Computed values

Pt2Al3 (space group P-3m1), +2.25% [0001]/[1-100] shear strain by LAK → average DOS within approximately ±0.2 eV of the Fermi level 0.162 states/eV per atom
WTa2S2Se4 (space group P3m1) by MS1 → average DOS within approximately ±0.2 eV of the Fermi level 0.519 states/eV per atom
Cu4Sn2BiSb (space group F222) by r2SCAN → average DOS within approximately ±0.2 eV of the Fermi level 0.420 states/eV per atom
Ga (space group R-3m) by BEEF-vdW → average DOS within approximately ±0.2 eV of the Fermi level 0.460 states/eV per atom
RbSnTe2 (space group I4/mcm) by vdW-DF-cx → average DOS within approximately ±0.2 eV of the Fermi level 0.339 states/eV per atom
RuIr (space group Pmma) by PBEsol → average DOS within approximately ±0.2 eV of the Fermi level 0.903 states/eV per atom, mean Fermi velocity ⟨vF⟩ 4.988 10⁵ m/s
FeTi2Si2 (space group C2/m) by AM05 → average DOS within approximately ±0.2 eV of the Fermi level 0.566 states/eV per atom
InTe2 (space group C2/m) by vdW-DF2 (remark: doubtful: this method may have relaxed the cell to another structure than the given one) → average DOS within approximately ±0.2 eV of the Fermi level 0.328 states/eV per atom